First-principles data

Task: estimate the PBEsol result for LaAuSe2 [Pnnm, No. 58] (-4.5% biaxial strain parallel to (010)).
Answer: energy relative to the unstrained cell 11.90 meV/atom and mean in-plane stress, positive in tension -1.598 GPa

Task: estimate the PET-MAD-S 1.6 (machine-learned potential) result for AgCuIn [I4mm] (-4.5% biaxial strain in the (100) plane).
Answer: energy relative to the unstrained cell 6.655 meV/atom and mean in-plane stress, positive in tension -1.252 GPa

Q: What does GFN1-xTB (tight binding) give for CuPt-ordered InAlP2 ((0001) plane strained biaxially by -3%, remaining dimensions unchanged)?
A: The energy relative to the unstrained cell is 23.38 meV/atom and the mean in-plane stress, positive in tension is -5.631 GPa.

Task: estimate the MS-B86bl result for RbGeSbBr6 [P312] (+2% uniaxial strain along [0001], other dimensions held).
Answer: energy relative to the unstrained cell 0.313 meV/atom and uniaxial stress, positive in tension 0.145 GPa

Task: estimate the PET-MAD-S 1.6 (machine-learned potential) result for L12 Ni3Sn ((001) plane strained biaxially by +3%, remaining dimensions unchanged).
Answer: energy relative to the unstrained cell 24.06 meV/atom and mean in-plane stress, positive in tension 9.443 GPa

Task: estimate the r2SCAN result for YScIn2N4 [I-4m2, No. 119] (+1.5% biaxial strain parallel to (001)).
Answer: energy relative to the unstrained cell 4.506 meV/atom and mean in-plane stress, positive in tension 3.841 GPa

Task: estimate the r2SCAN result for silver aluminum disulfide (AgAlS2) [R-3m, No. 166] (+1% biaxial strain parallel to (0001)).
Answer: energy relative to the unstrained cell 1.689 meV/atom and mean in-plane stress, positive in tension 1.430 GPa

Q: What does PBEsol give for LuScAu2O6 [P2/m] (+4.5% biaxial strain in the (100) plane)?
A: The energy relative to the unstrained cell is 53.89 meV/atom and the mean in-plane stress, positive in tension is 13.47 GPa.

Task: estimate the MACE-MPA-0 (machine-learned potential) result for A15 V3Al (uniaxial strain ε = +1.5% along [110]).
Answer: energy relative to the unstrained cell 0.607 meV/atom and uniaxial stress, positive in tension 1.343 GPa

Q: What does vdW-DF-C09 give for AsSeCl [P3m1, No. 156] (-1.5% biaxial strain parallel to (0001))?
A: The energy relative to the unstrained cell is 3.472 meV/atom and the mean in-plane stress, positive in tension is -1.654 GPa.

Q: What does MACE-MPA-0 (machine-learned potential) give for Ti4NbCo [P4/mmm, No. 123] (+2.25% [001]/[100] shear strain) (remark: doubtful: it relaxed to a cell whose proportions differ from the given one's by over 8%)?
A: The energy relative to the unstrained cell is 0.739 meV/atom and the shear stress is 0.664 GPa.

Task: estimate the PBEsol result for β-cristobalite-type germanium oxide [I-42d, No. 122] (uniaxial strain ε = -1.2% along [001]).
Answer: energy relative to the unstrained cell 0.215 meV/atom and uniaxial stress, positive in tension -0.333 GPa